Calculated properties

transition-state theory on HSE06-D3(BJ)//r²SCAN+rVV10 predicts that the reaction AsH2C(CH3)3(g) → AsHC(CH3)3* + H* (dissociative adsorption) at the two atoms of one dimer (bare Ge and bare Ge) on otherwise H-covered Si(001)-2×1 (2.36 nm² cell) (remark: r2SCAN+rVV10 missed its lab check on barriers) has a log10 k_ads→TS (k in s⁻¹) at 400 °C of 7.9, a log10 k_ads→TS (k in s⁻¹) at 600 °C of 9.0, a log10 k_ads→TS (k in s⁻¹) at 800 °C of 9.7 and a log10 k_ads→TS (k in s⁻¹) at 1000 °C of 10.2.

transition-state theory on ωB97M-V//r²SCAN+rVV10 gives the reaction O-H* + Zr(NEtMe)4 → O-Zr(NEtMe)3* + HNEtMe (first ligand exchange) on hydroxylated m-ZrO2(-111), OH_br density = 4.5 nm⁻² (br = bridging) (periodic surface cell, 1.33 nm²) (remark: r2SCAN+rVV10 missed its lab check on barriers; crowded by its periodic images) a log10 k_ads→TS (k in s⁻¹) at 100 °C of 7.1, a log10 k_ads→TS (k in s⁻¹) at 200 °C of 8.4, a log10 k_ads→TS (k in s⁻¹) at 300 °C of 9.2 and a log10 k_ads→TS (k in s⁻¹) at 400 °C of 9.8.

transition-state theory on RPBE//r²SCAN+rVV10 predicts that the reaction H* + H* → H2(g) (recombinative desorption) at two bonded surface atoms (Ga-H and As-H) on otherwise clean Al0.5Ga0.5As(110) (1.36 nm² cell) (remark: r2SCAN+rVV10 missed its lab check on barriers; a higher saddle may lie on the way; one random arrangement of the alloy) has a decadic logarithm of the kinetic constant for passing over the barrier, k in s⁻¹, at 400 °C of 4.1, a decadic logarithm of the kinetic constant for passing over the barrier, k in s⁻¹, at 550 °C of 5.8 and a decadic logarithm of the kinetic constant for passing over the barrier, k in s⁻¹, at 700 °C of 6.9.

transition-state theory on ωB97M-V//r²SCAN+rVV10 predicts that the reaction O-H* + O-HfCl3* → (O)2HfCl2* + HCl (later ligand exchange; following O-H* + HfCl4 → O-HfCl3* + HCl; the grafted Hf is bonded to one O and one OH of the surface) on α-cristobalite SiO2(101) with 4.9 single silanols per nm² (1.63 nm² cell) (remark: r2SCAN+rVV10 missed its lab check on barriers) has a decadic logarithm of the kinetic constant for passing over the barrier, k in s⁻¹, at 100 °C of 3.9, a decadic logarithm of the kinetic constant for passing over the barrier, k in s⁻¹, at 200 °C of 5.8, a decadic logarithm of the kinetic constant for passing over the barrier, k in s⁻¹, at 300 °C of 7.1 and a decadic logarithm of the kinetic constant for passing over the barrier, k in s⁻¹, at 400 °C of 8.0.